First-principles data

At the DFT-PBEsol level, SrPtSb-type BaPtAs shows a logarithmic average phonon frequency ω_log with spin-orbit coupling of 8.6 meV, a clean-limit London penetration depth with spin-orbit coupling of 64 nm, a ξ_clean (incl. spin-orbit coupling) of 62 nm, a spread of SC gap Δ(k) over the FS (w/ SOC) of 44 % and an electron–phonon coupling constant times mean square phonon energy, including spin–orbit coupling of 102 meV².

At the DFT-r2SCAN level, orthorhombic AcBN2 (Cmc2_1) shows a V/N of 14.5 Å³/atom.